* BiSbSe<sub>3</sub> (#160), 2D slab, layer count 3: PBE+D3(BJ) average nearest-neighbor distance ⟨d<sub>NN</sub>⟩ 2.863 angstrom, z<sub>max</sub> − z<sub>min</sub> of the atomic positions 25.88 angstrom, average spacing between neighboring layers 9.463 angstrom
* In<sub>2</sub>AlN<sub>3</sub> (indium aluminum nitride), (100) slab, thickness t ≈ 10 Å (ordered-cell indices), Sc substitution at the outermost In sites: DFT (PBE) CBM depth below vacuum 2.06 eV